Computed values

LiMn2F9 [P321] was studied in r2SCAN, where its cell volume per atom equals 11.6 Å3/atom.
Within r2SCAN+U+rVV10, CuCoO(AsO4) [P-1] is found to have a cell volume per atom of 10.5 Å3/atom.
BaAu2SiS4 [I222] was studied in HSE06, where its calculated electronic band gap equals 1.84 eV.
Within the learned potential PET-OMATPES (at r2SCAN's structures), LaHg2 [P6/mmm] is found to have a MLIP formation energy of -0.589 eV per atom, a MLIP-predicted E(compound) − E(mixture of competing compositions) of -42 meV atom⁻¹ and a MLIP pressure at the DFT cell of 0.2 GPa.
TiRuO4 [P21/c] was studied in r2SCAN, where its largest site-resolved magnetic moment equals 0.92 μB, its saturation magnetic polarisation Js equals 0.00 T and its modulus of the electron spin polarization P(EF) equals 0.00 %.
Within r2SCAN, Ca2GaSnN3 [P4/nmm] is found to have a heat of formation of -0.54 eV per atom.
YTiO3 [P-1] was studied in r2SCAN+U, where its calculated electronic band gap equals 1.63 eV. As measured, YTiO3 (Pnma) has a band gap of 1.0 eV (Mott gap, approximate).
Ti2(CN2)3 [R-3c] (double counting: fixed, bands: pbesol, kelvin: 600) was studied in PBEsol+DMFT at 600 K with a fixed double counting, paramagnetic, where its band gap of the paramagnetic state from DMFT equals 0.0 eV, its DMFT quasiparticle mass enhancement m*/mb equals 2.29, its electronic specific heat coefficient γ per formula unit from dynamical mean-field theory equals 57.0 mJ/(mol K²), its largest screened local moment along one axis from paramagnetic DMFT equals 0.68 μB and its largest DMFT instantaneous local moment m_inst along the spin quantisation axis equals 1.45 μB.